DFT results

We ran LAK ΔSCF on r2SCAN geometries on an In atom (with a share of the trapped electrons; neighbours O at 2.13, 2.15 and 2.25 Å; nearest metal Zn at 2.82 Å; 5.15 Å from the defect) at an O vacancy holding one H (charge -1; as H on metal; the missing O was bonded to 2 In and 1 Zn; nearest metals In at 1.9 Å, Zn at 2.1 Å, In at 2.2 Å, In at 3.2 Å and Zn at 3.6 Å) in amorphous In-Zn oxide (In:Zn = 1:1) (remark: not checked against measurements; a learned potential made the glass; the structure isn't a minimum in HSE06; it may ionize in a larger cell; metals trap two of the electrons, and in HSE06 such forms are almost never as stable as charge +1; without the cell's charged background, about 0.2 eV higher per unit of positive charge) and found that its In 3d BE shift vs. mean In BE of the defect-free film is -0.59 eV.